Simulation summary

LDA gives Ge substituting for Si in FeAl6Si2 (P-62m) (1 in 6) (remark: doubtful: it includes the strain energy of another functional's geometry) a substitution energy of -0.04 eV.

PBEsol predicts that a slab cut parallel to the (110) plane of InCuTiMg (~11 Å thick, outermost In replaced by Al) has a work function of 4.03 eV.

HSE06 gives Al5P3As2 (Cm) a theoretical smallest direct gap of 2.441 eV.

r2SCAN+SOC predicts that neutral V_Ir in ZnIr₂Zr (#225) (32-atom host supercell, chemical potentials taken from the elemental phases) has a formation energy of 1.33 eV.